| Formula | Symmetry | Case | Functional | Distance from the Sc atom to its nearest neighbour, N (charge +3) [Å] | Displacement of the Sc atom from the lattice site (charge +3) [Å] | Distance from the Sc atom to its nearest neighbour, N (charge +2) [Å] | Displacement of the Sc atom from the lattice site (charge +2) [Å] | Distance from the Sc atom to its nearest neighbour, N (charge -2) [Å] | Displacement of the Sc atom from the lattice site (charge -2) [Å] |
|---|---|---|---|---|---|---|---|---|---|
| Ta3N5 | Cmcm, #63 | Sc on the Ta site (Sc_Ta), 4c Wyckoff site, 6 N neighbors, mean distance 2.08 Å | DD-RSH-CAM | 2.08 | 0.29 | 2.12 | 0.14 | 2.12 | 0.01 |